Calculated properties

N2S3O2 [C2/c] was studied in rev-vdW-DF2, where its calculated band gap equals 1.38 eV. Within GGA-PBEsol, MnIr3Pd intermetallic [Imm2, #44] (remark: not the ground state) is found to have a calculated band gap of 0.00 eV. LaAg5Se4 (lanthanum silver selenide) [C2/m, #12] (biaxial ε_∥ = -0.8%, (100) plane) was studied in r²SCAN, where its calculated band gap equals 0.00 eV. Zn3SnO (zinc tin oxide) [Pm-3m, #221] was studied in GGA-PBEsol, where its calculated band gap equals 0.00 eV. Experiment gives unstrained Pb3O4 (red lead, P42/mbc) a band gap of 2.25 eV. Within GW (G0W0 from r2SCAN), minium (lead(II,IV) oxide) (-2.4% strain applied along the [110] axis) is found to have a calculated band gap of 2.18 eV. Within r²SCAN, Pt3Ir2Co5 [P3m1] (+2.25% biaxial strain in the (0001) plane, other dimensions held) is found to have a calculated band gap of 0.00 eV. Within HSE12, TaPt6Pb [Amm2] (+0.5% biaxial strain in the (100) plane) is found to have a calculated band gap of 0.00 eV. Within HSE, HgGa4As4Se [R3m, #160] is found to have a calculated band gap of 0.95 eV.